{"compound": "Ga3AsSb2", "space_group": "Cm, monoclinic", "system": "In_Ga (next to 2 As and 2 Sb), site fraction 1/15", "method": "DFT (PBEsol)", "substitutional energy [eV]": 0.1}
{"compound": "Zn2Li2PAs", "space_group": "R3m, rhombohedral", "system": "Si_P, +1.2% equibiaxial strain in (0001) ∥ cubic {111}, replacing 1 in every 4", "method": "PBE+D3", "remark": "doubtful: it includes the strain energy of another functional's geometry", "substitutional energy [eV]": 0.8}
{"compound": "GeSSe", "space_group": "P3m1, trigonal", "system": "Ta_Ge, site fraction 1/9", "method": "MS2", "remark": "doubtful: it includes the strain energy of another functional's geometry", "substitutional energy [eV]": -2.0}
{"compound": "GaInSSe", "system": "Cd_In in a sheet, site fraction 1/9", "method": "DFT (PBE)", "substitutional energy [eV]": 1.0}
{"compound": "anti-Ruddlesden-Popper Ca4P2O", "system": "N_O, site fraction 1/5", "method": "DFT (PBE)", "substitutional energy [eV]": 4.9}
{"compound": "GaInScN3", "space_group": "P3m1, trigonal", "system": "Al_Ga, site fraction 1/4", "method": "SevenNet-0 (machine-learned potential)", "substitutional energy [eV]": -1.9}
{"compound": "SiGe", "space_group": "R3m", "system": "Ga substituting for Si (next to 4 Si), 1 in 16", "method": "DFT (PBE)", "substitutional energy [eV]": 0.4}
{"compound": "CaCl2-type GeO2", "system": "F_O, biaxial ε∥ = -1% on (100), doping level 1/16", "method": "SCAN", "remark": "doubtful: it includes the strain energy of another functional's geometry", "substitutional energy [eV]": 1.5}